DFT results

Formula & Space group & Case & Theory & Remark & Defect formation energy [eV] \\
\hline
Pt2Sn2S7Te & #8 & neutral Sn-on-Pt antisite (SnPt), pure-element reservoirs, 24-atom supercell & r²SCAN & - & 0.1 \\
MgCu9In2 & C2/m & neutral Cu vacancy (site 2 of 3), 36-atom cell, from the pure elements & vdW-DF2 & doubtful: it includes the strain energy of another functional's geometry & 0.3 \\
Ti10VSb5 & C2 & neutral Sb vacancy (next to 8 Ti and 2 V), 32-atom cell, from the pure elements & HSE06 & doubtful: it includes the strain energy of another functional's geometry & 4.6 \\
In3Ga2As2Sb3 & Imm2 & neutral Ga vacancy (site 1 of 2), 30-atom cell, from the pure elements & GGA-PBEsol & - & 2.3 \\
La2Cu3Si & P63/mmc & neutral Si vacancy, 36-atom cell, from the pure elements & GGA-PBEsol & - & 2.8 \\
Ni2MgO4 & #12 & neutral F interstitial defect (F_i), pure-element reservoirs, 28-atom supercell & r²SCAN & - & -1.3 \\
InSr2NaBr6 & #146 & neutral Sr vacancy (VSr) (site 2 of 2), pure-element reservoirs, 30-atom supercell & GGA-PBEsol & doubtful: a reported test of magnetic order or of stability may not show what is said of it & 5.2 \\
Ga2AsSb & #1 & neutral Sb vacancy (VSb) (site 4 of 4), pure-element reservoirs, 48-atom supercell & optB88-vdW & doubtful: it includes the strain energy of another functional's geometry & 1.3 \\
Sc2BaSe4O12 & #2 & neutral O self-interstitial (O_i), pure-element reservoirs, 38-atom supercell & MACE-MPA-0 (machine-learned potential) & - & -0.1 \\
TiNbWN3 & P-6 & neutral N vacancy, 36-atom cell, from the pure elements & GGA-PBEsol & - & 4.5 \\
MnAgZn & P4/nmm & neutral Mn-on-Zn antisite, 24-atom cell, from the pure elements & HSE06 & doubtful: it includes the strain energy of another functional's geometry & -11.6 \\
B3N2As & #156 & neutral B vacancy (VB) (site 3 of 6), pure-element reservoirs, 48-atom supercell & TM & doubtful: it includes the strain energy of another functional's geometry & -3.1 \\
Al3NiPtRh & #99 & neutral Rh vacancy (VRh), pure-element reservoirs, 24-atom supercell & MACE-MPA-0 (machine-learned potential) & - & 2.1 \\
TaZr2S6 & - & neutral Zr vacancy (VZr) in a sheet, pure-element reservoirs, 27-atom supercell & rev-vdW-DF2 & doubtful: it includes the strain energy of another functional's geometry & 5.9 \\
In3GaAs3Sb & P1 & neutral Ga interstitial, 32-atom cell, from the pure elements & GGA-PBEsol & - & 1.5 \\
rubidium difluoroiodate (RbIO2F2) & #29 & neutral O vacancy (VO) (2-fold site), pure-element reservoirs, 24-atom supercell & r2SCAN+D3(BJ)-ATM & - & 1.6 \\